We ran DFT-PBEsol on ZrO$_{2}$:(La,Ta) in the polar Pca2₁ phase, on 3.12% and 3.12% of cation sites respectively (zero stress, single Zr$_{30}$LaTaO$_{64}$ SQS, single domain, axis 1 ∥ long axis, axis 3 ∥ P (fluorite reference)) (remark: not checked against measurements) and found that its piezoelectric constant d33 is -2.9 pm/V, its piezoelectric constant d31 is -3.1 pm/V, its piezoelectric constant d32 is -2.6 pm/V, its piezoelectric constant d15 is -3.3 pm/V, its piezoelectric constant d24 is 10.3 pm/V and its piezoelectric constant d33,f of a clamped film (along c) is -4.83 pm/V. We ran r2SCAN+rVV10//rev-vdW-DF2 on the reaction Ir(C2H4)2Cp(g) + 9 (CH3)2NNH2(g) → Ir(s) + 9 CH3NCH2(g) + 9 HCN(g) + 31/2 H2(g) (remark: this method missed its lab check, putting depositions too far uphill) and found that its electronic reaction energy is 17.99 eV, its reaction free energy with each gas at 1 bar (200 °C) is -2.64 eV, its reaction free energy with each gas at 1 bar (300 °C) is -6.02 eV and its reaction free energy with each gas at 1 bar (400 °C) is -9.45 eV. We ran r2SCAN ΔSCF on r2SCAN+rVV10 geometries on a Cl atom (bonded to Ga of the surface) of reacted SiH2Cl2 (split into ClH2Si (on As) and Cl (on Ga)) on bare GaAs(110) surface (adsorption density 0.74 nm⁻²) (remark: not checked against measurements; other products may be lower) and found that its core-level Cl 2p3/2 binding-energy shift (relative to Cl bonded to Si in gaseous SiH2Cl2) is -3.56 eV, its initial-state part of the Cl 2p3/2 shift (relative to Cl bonded to Si in gaseous SiH2Cl2) is -1.23 eV and its final-state (screening) part of the Cl 2p3/2 shift (relative to Cl bonded to Si in gaseous SiH2Cl2) is -2.33 eV. We ran B2GP-PLYP-D3(BJ)//ωB97X-D3(BJ) on electron-attachment-induced N$_{2}$ loss from gas-phase Mo(CO)(N$_{2}$) giving Mo(CO)⁻ (remark: not checked against measurements; a ground state's spin is unsure) and found that its thermochemical threshold energy at 0 K is 0.06 eV. When a two-atom system of uncharged B and F in free space (zero of energy at infinitely separated atoms, lowest electronic state obtained) is calculated with scalar-relativistic Hartree-Fock (remark: not checked against measurements), the interaction energy (0.05 Å apart) is 9369.0 eV, the interaction energy (0.07 Å apart) is 6011.1 eV, the interaction energy (0.1 Å apart) is 3618.2 eV, the interaction energy (0.125 Å apart) is 2556.2 eV, the interaction energy (0.15 Å apart) is 1880.1 eV and the interaction energy (0.2 Å apart) is 1103.3 eV. We ran LAK on r2SCAN geometries on a Zn atom (bonded to 4 O at 1.88 to 2.22 Å) in a-In–Ga–Zn–O with cation ratio In:Ga:Zn = 3:1:2 (defect-free quenched configuration #2) (remark: such values missed their lab check; a learned potential made the glass; the sign means little, as η is near 1) and found that its quadrupole coupling C_Q of ⁶⁷Zn is -30.0 MHz. When Sc_Al–O_N pair at the 180° (10-10) domain wall in wurtzite AlN (zigzag-type IDB*, q = +1, defect coordinates (0.333, 0.667, 0) and (-0.333, 0.333, 0) referred to the non-polar parent structure, defect coverage of one per 93 Å² of wall, planar wall displacement) is calculated with PBEsol on r2SCAN+rVV10 geometries (remark: not checked against measurements; uncorrected for its images' field, which can attract the wall), the highest overall climb for the wall to pass the defect (easier direction) is 3.074 eV and the highest overall climb for the wall to pass the defect (harder direction) is 3.104 eV. We ran r2SCAN on HSE06 geometries on the ($\mathrm{Au_{Si}}$–$\mathrm{B_{Si}}$) defect complex in elemental silicon-I (charge +1, spin 1/2, about C3v symmetry, nucleus: Si with 4 Si at 2.35 to 2.39 Å, 3.61 Å from the atom with the most spin, mean of 3 alike) (remark: sensitive to the k-mesh; the isotropic part lacks core polarization) and found that its isotropic ²⁹Si hyperfine coupling a is -34.1 MHz and its axial ²⁹Si hyperfine coupling b (A∥ = a + 2b) is -6.33 MHz. We ran transition-state theory on optB88-vdW//r2SCAN+rVV10 on the reaction MoO2Cl2 → MoO2Cl* + Cl* at a full inhibitor layer of butyltrihydroxysilane (bound by Si(nBu)(OH)3 → SiC4H11O3* + ½ H2; 5.6 per nm²), less one molecule per cell, on bare TiN(100) (1.78 nm² cell, gas at 10 Pa) (remark: not checked against measurements; from a constrained structure, not a true saddle; the product can fall back, so it assumes a further step that takes 1 s; with estimated vibrations) and found that its log10 of the net rate per site in s⁻¹, ignoring competing reactions (250 °C) is -10.4, its log10 of the net rate per site in s⁻¹, ignoring competing reactions (400 °C) is -11.2 and its log10 of the net rate per site in s⁻¹, ignoring competing reactions (550 °C) is -11.7. We ran HSE06-D3(BJ)//r2SCAN+rVV10 on the reaction PH3(g) → PH2* + H* (dissociative adsorption; PH2 goes to the Si atom and H to the As atom) at the two atoms of one dimer (bare Si and bare As) on 2×1-reconstructed clean Si(001) (periodic surface cell, 2.36 nm²) (remark: r2SCAN+rVV10 missed its lab check on barriers; a higher saddle may lie on the way; its electronic state is in doubt) and found that its transition-state energy (relative to the separated reactants) is 0.01 eV and its reverse barrier is 1.18 eV. We ran DFT-r2SCAN on S at the coincidence interface of Cu(111) with N-terminated WC-type TaN(0001) (substituting on the most compressed Cu site, one solute atom per 0.66 nm², matched at 4:3 surface cells, rotated by 30°, TaN strained by -0.6% and -0.6%) (remark: not checked against measurements; an idealized interface, with no sites tried inside the TaN) and found that its segregation energy from a substitutional site in bulk Cu (negative if bound) is -0.05 eV. We ran r2SCAN on r2SCAN+rVV10 geometries on a Si atom (in SiH2; bonded to 2 H, and to N of the surface) of the adsorbed product of the step N-SiH3* + H → N-SiH2* + H2 (earlier: SiH3(NiPr2) binds at N-H and loses NiPr2 as HNiPr2) on (0001)-oriented β-Si$_{3}$N$_{4}$ with surface concentrations of 6.0 × 10¹⁴ NH$_{2}$/cm² and 6.0 × 10¹⁴ NH/cm² (adsorption density 0.67 nm⁻²) (remark: the product may have lower forms) and found that its Bader charge of Si (ground state) is 2.03 e and its local spin moment of Si (ground state) is 0.25 μB. We ran HSE06 on r2SCAN geometries on a Ga atom (bonded to 4 O; 3.78 Å from the defect) at interstitial H (charge -1; as a hydroxyl; nearest metals Ga at 2.3 Å, Ga at 2.5 Å, In at 2.7 Å, In at 2.9 Å and Ga at 2.9 Å) in a-InGaZnO$_{4}$ (cooling rate 3 K/ps) (remark: such values missed their lab check; a learned potential made the glass; it may ionize in a larger cell; metals trap two of the electrons, and in HSE06 such forms are almost never as stable as charge +1; includes a lasting rearrangement of the glass) and found that its quadrupole coupling C_Q of ⁷¹Ga is 23.6 MHz. When gaseous Ru(CO)3(NH3)⁻ (doublet, anion of: amminetricarbonylruthenium) is calculated with ωB97X-D3(BJ), the zero-point energy is 1.669 eV. When gaseous SnMe3(NHEt) is calculated with PBE0-D3(BJ), the shortest Sn-C distance (centre to ligand) is 2.140 Å, the longest Sn-C distance (centre to ligand) is 2.154 Å, the Sn-N distance (centre to ligand) is 2.040 Å, the intrinsic atomic orbital charge on the central Sn is 1.28 e and the Bader charge on the central Sn is 1.75 e. When the point defect $\mathrm{O_{i}}$ in 4H-carborundum (N↑ − N↓ equivalent to 1 μB at q = +1 and 0 μB at q = 0, higher-lying local minimum at q = 0) is calculated with DFT-HSE06 (remark: the carrier changes its orbital on the way; from an extrapolated curve; such barriers missed their lab check, and real ones can be far lower), the classical capture barrier from the configuration-coordinate curves (hole capture at charge 0) is 0.18 eV and the Marcus capture barrier (hole capture at charge 0) is 0.10 eV. We ran transition-state theory on rev-vdW-DF2//r2SCAN+rVV10 on the reaction O-H* + MoCl5 → O-MoCl4* + HCl at a full inhibitor layer of benzenethiol (bound by PhSH + OH* → C6H5S* + H2O; 2.7 per nm²) on non-crystalline Al$_{2}$O$_{3}$ with 7.2 surface OH groups per square nanometer (at a gas pressure of 10 Pa, in a 1.11 nm² simulation cell) (remark: not checked against measurements; from a constrained structure, not a true saddle; one patch of a glass that a learned potential made; the slab has a lower form; with estimated vibrations) and found that its log10 of the rate constant of the reaction from the adsorbed state in s⁻¹ (400 °C) is 0.3. When Pd$_{2}$Ta (Immm) is calculated with r2SCAN+SOC + Boltzmann transport (remark: the same calculation in r2SCAN missed its lab check), the phonon-limited resistivity at 673 K (along a) is 30.5 μΩ cm, the phonon-limited resistivity at 673 K (along b) is 27.8 μΩ cm, the phonon-limited resistivity at 673 K (along c) is 73.0 μΩ cm and the phonon-limited resistivity at 673 K (averaged over directions) is 36.4 μΩ cm. We ran r2SCAN with a full core hole on an O atom (neighbours Zn at 1.96 Å (which has 4 O), In at 2.03 Å (5 O), In at 2.13 Å (5 O); 2.53 Å from the defect) at an O vacancy (charge +2; the missing O was bonded to 4 In; nearest metals In at 2.1 Å, In at 2.3 Å, In at 2.6 Å, In at 2.7 Å and Zn at 3.0 Å) in amorphous In-Zn-O with In:Zn = 1:1 (remark: such values missed their lab check; a learned potential made the glass; includes a lasting rearrangement of the glass) and found that its shift of the onset of the O K-edge absorption (relative to the same atom without the defect) is -0.78 eV and its shift of the centroid of the O K-edge absorption (relative to the same atom without the defect) is -0.11 eV. When monoclinic (P21/c) HfO$_{2}$ where Sc occupies 3.12% of the cation sites and H occupies 1.56% of the anion sites (σ = 0, single SQS configuration, Hf$_{31}$ScO$_{63}$H) is calculated with DFT (LDA), the mean static permittivity (at fixed strain) is 17.2, the lowest principal static permittivity (at fixed strain) is 14.2, the middle principal static permittivity (at fixed strain) is 17.9 and the highest principal static permittivity (at fixed strain) is 19.7. We ran B2GP-PLYP-D3(BJ)//ωB97X-D3(BJ) on the gas-phase dissociative electron attachment e⁻ + GaCl2(Me-amd) → GaCl(Me-amd)⁻ + Cl (Me-amd: N,N'-dimethylacetamidinato) (remark: not checked against measurements) and found that its thermochemical threshold energy at 0 K is 2.76 eV. When the reaction O-H* + Ru(EtCp)2 → O-Ru(EtCp)* + EtCpH (Ru(EtCp)2 = bis(ethylcyclopentadienyl)ruthenium) at a full inhibitor layer of butylphosphonic acid (bound by BuPO3H2 + OH* → PC4H10O3* + H2O; 1.4 per nm²), less one molecule per cell, on a-WO$_{3}$ surface (4.1 OH nm⁻²) representing the native oxide of tungsten (simulation cell cross-section 1.46 nm²) is calculated with optB88-vdW//r2SCAN+rVV10 (remark: not checked against measurements; one patch of a glass that a learned potential made), the reaction energy (from the separated reactants to the adsorbed products) is -0.79 eV. We ran optB88-vdW//rev-vdW-DF2 on the reaction SiBr* → Br* + Si* on Si-terminated HfSi(210) (axes b < c < a) (remark: the same calculation in rev-vdW-DF2 missed its lab check) and found that its activation barrier from the adsorbed reactant is 0.12 eV. We ran r2SCAN ΔSCF on r2SCAN+rVV10 geometries on a C atom (in a molecule with no bond to the surface; bonded to 2 C and Si) of intact adsorbed SiPh(OMe)3 on a-SiO$_{2}$ (4.1 Si-CH$_{3}$/nm²) (adsorption density 0.69 nm⁻²) (remark: its lab check passed, but had no case like this; one small patch, and a learned potential made the glass) and found that its core-level C 1s binding energy (from the vacuum level of the adsorbate-free surface, calibrated to one measured line) is 288.71 eV. When the gas-phase reaction BH3 → BH2 + H is calculated with ωB97M-V//PBE0-D3(BJ) (remark: not checked against measurements), the bond dissociation enthalpy at 298 K is 444.8 kJ/mol, the Gibbs energy of reaction at 298 K and 1 bar is 409 kJ/mol, the Gibbs energy of reaction at 500 K and 1 bar is 384 kJ/mol and the Gibbs energy of reaction at 700 K and 1 bar is 357 kJ/mol. When the gas-phase dissociative ionization e⁻ + GaMe(dmae) → GaMe⁺ + dmae + 2 e⁻ (dmae: 2-dimethylaminoethoxo) is calculated with PBE0-D3(BJ)//ωB97X-D3(BJ) (remark: not checked against measurements), the thermochemical threshold energy at 0 K is 10.42 eV. We ran r2SCAN+rVV10 on free-standing SnO$_{2}$ in the rutile structure (P42/mnm, (101) slab, thickness = 6 cation layers) (bare slab subjected to a biaxial strain of -2%) (remark: not checked against measurements; the k-mesh can miss a band edge) and found that its electron affinity (from the bulk band edge, mean of both faces) is 5.90 eV. We ran ωB97M-V without VV10//ωB97X-D3(BJ) on gaseous AlH3(OMe2) (name: (dimethyl ether)trihydridoaluminium) and found that its dipole moment is 5.09 D. When the gas-phase dissociative ionization e⁻ + toluene → Ph⁺ + CH3 + 2 e⁻ is calculated with CCSD(T)//ωB97X-D3(BJ), the thermochemical threshold energy at 0 K is 12.62 eV. We ran rev-vdW-DF2 on adsorbed CH$_{3}$NCH on Co/Si-terminated CoSi(100) and found that its shortest bond from adsorbate C to surface Co is 1.86 Å, its shortest bond from adsorbate N to surface Si is 1.84 Å, its longest C-H bond length within the adsorbate is 1.11 Å and its longest C-N bond length within the adsorbate is 1.45 Å. We ran B2GP-PLYP-D3(BJ)//ωB97X-D3(BJ) on the loss of NH$_{3}$ from GeCl$_{4}$(NH$_{3}$) to give GeCl$_{4}$ in the gas phase (remark: not checked against measurements) and found that its bond dissociation energy at 0 K is 0.13 eV. When tetragonal (P42/nmc) HfO2 with Ba on 6.25% of the cation sites and compensating vacancies on 3.12% of the O sites (clamped to the polar phase's (001) plane at 0% biaxial strain, in its own lowest orientation, one quasi-random Hf30Ba2O62 cell) is calculated with DFT-r2SCAN (remark: the same calculation in r2SCAN+rVV10 missed its lab check; the tetragonal cell is distorted, and is tetragonal only on average), the mean static permittivity (at fixed strain) is 26.5, the static permittivity normal to the film (at fixed strain, with its fourfold axis in the film's plane) is 30.4, the lowest principal static permittivity (at fixed strain) is 21.7, the middle principal static permittivity (at fixed strain) is 27.3 and the highest principal static permittivity (at fixed strain) is 30.4.